First-principles data

Q: What does r²SCAN+rVV10 give for tetragonal VZnLiS4 (space group I-4, #82)?
A: The ρ is 2.76 g cm⁻³ and the cohesive energy is 3.88 eV/atom.